Calculated properties

compound	space group	system	functional	remark	result
Ba2TiSi2O8	P4bm, no. 100	N incorporated on the O sublattice, Wyckoff site 2b, x = 0.5, y = 0, z = 0.37	DD-RSH-CAM	-	transition level above valence band (+1/0) 2.19 eV; transition level below conduction band (+1/0) 6.21 eV; transition level above valence band (0/-1) 3.65 eV; transition level below conduction band (0/-1) 4.75 eV
B1 MgO	-	F incorporated on the O sublattice adjacent to F incorporated on the O sublattice	PBE0	-	transition level above valence band (+2/0) 6.37 eV
rhombohedral YOF	-	Ru in an interstitial position	hybrid DFT (HSE06)	-	transition level above valence band (+4/+3) 0.15 eV; transition level below conduction band (+4/+3) 6.49 eV; transition level above valence band (+3/+2) 1.95 eV; transition level below conduction band (+3/+2) 4.69 eV; transition level above valence band (+2/+1) 3.99 eV; transition level below conduction band (+2/+1) 2.65 eV
ferroelectric LiNbO3	-	P incorporated on the Nb sublattice	r2SCAN with HSE06 band edges	further charges may be stable	transition level above valence band (+4/+2) 1.34 eV; transition level below conduction band (+4/+2) 3.70 eV; transition level above valence band (+2/0) 1.76 eV; transition level below conduction band (+2/0) 3.27 eV